Simulation summary

r2SCAN predicts that Mg2Ni3Si2 in Pmma has a Ni 3d partial density of states at the Fermi level per eV per Ni atom of 0.42 and a Si 3p partial density of states at the Fermi level per eV per Si atom of 0.44. r2SCAN predicts that CaSn5 in Immm has a Re(ε) at 633 nm of -24 and an imaginary part of the dielectric constant at a wavelength of 633 nm of 19. r2SCAN+rVV10 predicts that C13H22O4 in P-1 has a m_h at 9° to [100] of 8.4 m₀ and a m_h* along [111] of 15 m₀. r2SCAN predicts that BaIr2 in P6/mmm has a Ba 5p PDOS per atom integrated over occupied states of 6.0, a Ba 5p-band center vs. E_F (occupied states) of -13.15 eV, an Ir 5d PDOS per atom integrated over occupied states of 8.0 and an Ir 5d-band center vs. E_F (occupied states) of -2.95 eV.